Computed values

Within r2SCAN meta-GGA, orthorhombic LiRhSnO4 in Imma is found to have an elastic constant (C44) of 71.4 GPa, an elastic constant (C55) of 66.0 GPa and an elastic constant (C66) of 50.0 GPa.

Ca2FeCoB2 in P-4m2 was studied in r2SCAN+rVV10, where its elastic constant (C11) equals 177 GPa, its elastic constant (C12) equals 23.3 GPa, its elastic constant (C13) equals 16.9 GPa, its elastic constant (C33) equals 71.0 GPa, its elastic constant (C44) equals 16.6 GPa and its elastic constant (C66) equals 59.6 GPa.